{"formula": "manganese nickel aluminum boride Mn2NiAl2B2", "sg": "#65", "xc": "r²SCAN", "ρ [g cm⁻³]": 5.68, "signed distance to the hull of all other phases (positive above) [meV atom⁻¹]": 25, "cohesive energy [eV/atom]": 4.86, "D(EF) [per eV per atom]": 0.36}